Calculated properties

Crystal, Case, Functional, Remark, Result
aqueous cleavage of the Ge-H bond of GeH(GeH3)2-H (a cluster model of germanium) by HF with HCl, "3 further explicit waters, etchant at 1 mol/L, its parts already together, direct path with no adduct", ωB97M-V/SMD//B3LYP-D4, this method missed its lab check, "relative Gibbs energy of the pre-reactive complex (25 °C, separated reactants as zero) 31.8 kJ mol⁻¹; free energy change at 25 °C from the separate reactants to the transition state for Ge-F bond making, Ge-H bond breaking and 3 H transfers 120.6 kJ mol⁻¹; relative free energy of the product complex (PC) at 25 °C, with the sum of the isolated reactants set to zero 13.6 kJ mol⁻¹"
NH3-aided aqueous reaction of water with the MoO3 model cluster MoO2(OH)-OMoO2OH that breaks the Mo–O bond, "3 further explicit waters, etchant at 1 mol/L, hydrolysis", ωB97M-V/SMD//B3LYP-D4, "this method missed its lab check; includes the metal's uptake of water; the metal may hold too few waters; forms with a further bridge, which can be much lower, were left out", "relative Gibbs energy of the pre-reactive complex (25 °C, separated reactants as zero) -53.2 kJ mol⁻¹; Gibbs energy of the transition state relative to the separated reactants (Mo-O breaks and H transfer, 25 °C) -21.1 kJ/mol; relative free energy of the product complex (PC) at 25 °C, with the sum of the isolated reactants set to zero -26.4 kJ mol⁻¹"
Si–O bond cleavage in Si(OH)3-OTi(OH)3 (titanium silicate cluster model) by HF2⁻ in aqueous solution, "3 further explicit waters, etchant at 1 mol/L, associative path", LC-ωPBE-D3(BJ)/SMD//B3LYP-D4, "this method missed its lab check; includes the metal's uptake of water; the metal may hold too few waters; forms with a further bridge, which can be much lower, were left out", "relative Gibbs energy of the pre-reactive complex (25 °C, separated reactants as zero) -0.8 kJ mol⁻¹; ΔG‡(TS1) vs. separated reactants (Si–F formation + H transfer, 25 °C) 51.1 kJ mol⁻¹; ΔG of the adduct intermediate with respect to the separate reactants at 25 °C 23.9 kJ mol⁻¹; G(TS2) − G(separated reactants) for the Si–O bond-breaking step at 25 °C 39.9 kJ mol⁻¹; relative free energy of the product complex (PC) at 25 °C, with the sum of the isolated reactants set to zero 11.6 kJ mol⁻¹"
the aqueous oxidation of the Ge-Ge bond of GeH2(OH)-GeH3 (a cluster model of germanium) by HO2⁻, "3 further explicit waters, etchant at 1 mol/L, one-step oxidation", ωB97M-V/C-PCM//B3LYP-D4, this method missed its lab check, "relative Gibbs energy of the pre-reactive complex (25 °C, separated reactants as zero) 16.8 kJ mol⁻¹; Gibbs energy of the transition state relative to the separated reactants (2 Ge-O bonds form, Ge-Ge breaks, O-O breaks and H transfer, 25 °C) 69.1 kJ/mol; relative free energy of the product complex (PC) at 25 °C, with the sum of the isolated reactants set to zero -352.7 kJ mol⁻¹"
aqueous cleavage of the Si-H bond of Si(SiH3)3-H (a cluster model of silicon) by water (helped by F⁻), "3 further explicit waters, etchant at 1 mol/L, associative path", r2SCAN-D4/SMD//B3LYP-D4, this method missed its lab check, "relative Gibbs energy of the pre-reactive complex (25 °C, separated reactants as zero) 27.9 kJ mol⁻¹; ΔG_TS1 vs. isolated reactants (Si–O bond making plus 2 H transfers, T = 25 °C) 101.4 kJ mol⁻¹; ΔG of the adduct intermediate with respect to the separate reactants at 25 °C 97.7 kJ mol⁻¹; Gibbs free energy of TS2 (Si–H bond cleavage with H transfer) relative to the separated reactants at 25 °C 132.9 kJ mol⁻¹; relative free energy of the product complex (PC) at 25 °C, with the sum of the isolated reactants set to zero -22.7 kJ mol⁻¹"
wet-etch step in which HF and H3O⁺ in water jointly break the Si-O bond of the SiO2 cluster model Si(OSiH3)F2-OSiH3, "3 further explicit waters, etchant at 1 mol/L, its parts already together, associative path", ωB97M-V/SMD//B3LYP-D4, this method missed its lab check, "relative Gibbs energy of the pre-reactive complex (25 °C, separated reactants as zero) 36.3 kJ mol⁻¹; ΔG‡(TS1) vs. separated reactants (Si–F formation + H transfer, 25 °C) 47.5 kJ mol⁻¹; relative Gibbs energy of intermediate 1 (adduct, 25 °C, separated reactants = 0) 40.4 kJ mol⁻¹; ΔG of TS2 vs. separated reactants (H transfer, 25 °C) 43.0 kJ mol⁻¹; ΔG of the second intermediate vs. separated reactants (adduct, 25 °C) 41.4 kJ mol⁻¹; ΔG(TS3, Si–O cleavage) vs. separated reactants at 25 °C 43.8 kJ mol⁻¹"
the aqueous cleavage of the Si-Br bond of SiH3-Br by water (helped by HF), "3 further explicit waters, etchant at 1 mol/L, associative path", r2SCAN-D4/SMD//B3LYP-D4, this method missed its lab check, "relative Gibbs energy of the pre-reactive complex (25 °C, separated reactants as zero) 28.9 kJ mol⁻¹; ΔG of the adduct intermediate with respect to the separate reactants at 25 °C 11.6 kJ mol⁻¹; relative Gibbs energy of TS2 at 25 °C (Si-Br cleavage and 2 H transfers, separated reactants set to zero) 10.1 kJ mol⁻¹; relative free energy of the product complex (PC) at 25 °C, with the sum of the isolated reactants set to zero -18.3 kJ mol⁻¹"
hydrolytic cleavage of the indium–oxygen bond of the In2O3 model compound In(OH)F(H2O)-OIn(OH)2(H2O) by H3O⁺ in aqueous acid, "3 further explicit waters, etchant at 1 mol/L, hydrolysis", ωB97M-V/C-PCM//B3LYP-D4, "this method missed its lab check; includes the metal's uptake of water; the metal may hold too few waters; forms with a further bridge, which can be much lower, were left out", "relative Gibbs energy of the pre-reactive complex (25 °C, separated reactants as zero) -95.3 kJ mol⁻¹; Gibbs free energy of activation for In–O bond cleavage at 25 °C relative to the separated reactants -24.4 kJ mol⁻¹; relative free energy of the product complex (PC) at 25 °C, with the sum of the isolated reactants set to zero -39.3 kJ mol⁻¹"